DFT results

Crystal & System & Functional & Shortest bond from adsorbate O to surface Mo [Å] & C-H bond length within the adsorbate [Å] & C-O bond length within the adsorbate [Å] \\
\hline
CH3O* on C6H6-precovered Mo(321), 1.2 C6H6 nm⁻² & slab cell with a surface area of 1.67 nm² & rev-vdW-DF2 & 2.10 & 1.10 & 1.43 \\